Task: estimate the the study of adsorption in BEEF-vdW (on RPBE's structures) result for the (101) face of TiHg [P4/mmm, tetragonal].
Answer: σ(E_ads) of COOH from the BEEF-vdW ensemble 0.22 eV, σ_BEEF-vdW(ΔE_ads(COOH) − ΔE_ads(HCOO)) 0.16 eV and σ(E_ads) of HCOO from the BEEF-vdW ensemble 0.32 eV

Task: estimate the r²SCAN result for the (112) face of Hf5Sn2 [C2/m, monoclinic].
Answer: γ_surf 1.5 J/m²